RbNaBa5Sc4Sn4 in I4mm, #107, element: Sn | r²SCAN+rVV10, calibrated | isomer shift of ¹¹⁹Sn 1.80 mm/s